Simulation summary

We ran r2SCAN+D3(BJ) on the (100) surface of ordered Rb$_{0.5}$K$_{0.5}$SbS$_{2}$ [#5] (7.6 Å film) and found that its surface energy is 0.30 J/m2.

When the (010) surface of HfZr2TiN4 [C2/m] (6.3 Å film) is calculated with r2SCAN+D3(BJ) (remark: doubtful: it includes the strain energy of another functional's geometry), the surface energy is 3.26 J/m2.

When the (110) surface of CaRhZn [#62] (11.1 Å film) is calculated with DFT (PBEsol), the surface energy is 1.31 J/m2.

When the (100) surface of Hf$_{2}$BN [#63] (8.3 Å film) is calculated with r2SCAN+SOC (remark: doubtful: it includes the strain energy of another functional's geometry), the surface energy is 2.82 J/m2.

When the (100) surface of ordered Cs$_{0.5}$Rb$_{0.5}$SbS$_{2}$ [#5] (15.8 Å film) is calculated with PET-OMat-S+D3(BJ) (machine-learned potential), the surface energy is 0.26 J/m2.

We ran BEEF-vdW on the (101) surface of Ag$_{9}$Cu [#83] (10.1 Å film) (remark: doubtful: it includes the strain energy of another functional's geometry) and found that its surface energy is 0.89 J/m2.

We ran DFT (r2SCAN) on the (010) surface of Al$_{3}$PAs$_{2}$ [#44] (11.9 Å film) and found that its surface energy is 0.87 J/m2.

When the (100) surface of ScCoH$_{3}$ [#63] (6.9 Å film) is calculated with hybrid DFT (HSE06) (remark: doubtful: it includes the strain energy of another functional's geometry), the surface energy is 1.71 J/m2.

When the (110) surface of RhPtGe [#216] (4.1 Å film) is calculated with MS-PBEl (remark: doubtful: it includes the strain energy of another functional's geometry), the surface energy is 1.81 J/m2.

When the (001) surface of RhPSe [#198] (11.6 Å film) is calculated with SevenNet-l3i5 (machine-learned potential), the surface energy is 0.67 J/m2.

We ran DFT-LDA on the (101) surface of Sr$_{3}$Co$_{2}$O$_{4}$Cl$_{2}$ [#139] (7.6 Å film) (remark: doubtful: it includes the strain energy of another functional's geometry) and found that its surface energy is 1.17 J/m2.

When the (110) surface of Ti$_{4}$AlSb [#12] (10.2 Å film) is calculated with DFT (r2SCAN), the surface energy is 2.08 J/m2.

When the (100) surface of rubidium tin trichloride [#11] (11.0 Å film) is calculated with r2SCAN+D3(BJ)-ATM, the surface energy is 0.19 J/m2.

We ran DFT (PBEsol) on the (0001) surface of CrAl$_{3}$ [#194] (6.8 Å film) and found that its surface energy is 1.20 J/m2.

When the (001) surface of Rb$_{2}$MgCl$_{2}$Br$_{2}$ [#139] (8.4 Å film) is calculated with hybrid DFT (HSE06), the surface energy is 0.07 J/m2.

We ran r2SCAN+SOC on the (110) surface of LaCu$_{2}$ [#141] (12.7 Å film) (remark: doubtful: it includes the strain energy of another functional's geometry) and found that its surface energy is 1.03 J/m2.

We ran HSE12s on the (110) surface of Mg2Au3Bi [P4/mmm] (4.7 Å film) (remark: doubtful: it includes the strain energy of another functional's geometry) and found that its surface energy is 0.63 J/m2.

When the (010) surface of CsNa2F3 [Immm] (9.1 Å film) is calculated with DFT (r2SCAN), the surface energy is 0.34 J/m2.

We ran vdW-DF-C09 on the (10-10) surface of NiPtBi2 [P-3m1] (11.1 Å film) and found that its surface energy is 1.06 J/m2.

When the (100) surface of Ru$_{3}$PtNi$_{2}$ [#51] (3.7 Å film) is calculated with DFT (r2SCAN), the surface energy is 2.53 J/m2.

When the (001) surface of K$_{2}$MgH$_{3}$F [#71] (13.3 Å film) is calculated with PET-MAD-S 1.6 (machine-learned potential), the surface energy is 0.16 J/m2.

We ran DFT (PBEsol) on the (010) surface of Cs2AgNbS4 [Fddd] (17.6 Å film) and found that its surface energy is 0.21 J/m2.

When the (11$\bar{2}$0) surface of RbCrSe$_{2}$ [#160] (3.8 Å film) is calculated with DFT (PBEsol), the surface energy is 0.30 J/m2.

When the (10$\bar{1}$0) surface of LaPt$_{4}$Zn$_{2}$Al [#166] (6.2 Å film) is calculated with PET-MAD-S 1.6 (machine-learned potential), the surface energy is 1.54 J/m2.